Computed values

[Tersoff (force field)] Ge4Si in C2/m: mean atomic volume = 22.1 A^3/atom
[AM05] orthorhombic Rb2NiTe2 in Immm, -2% uniaxial strain along [010]: mean atomic volume = 33.2 A^3/atom
[DFT-r2SCAN] tetragonal ordered PbS0.5Se0.25Te0.25 in I-4m2: mean atomic volume = 29.6 A^3/atom
[SevenNet-0 (machine-learned potential)] tetragonal ordered SrZr0.5Hf0.5O3 in P4/mmm: mean atomic volume = 14.5 A^3/atom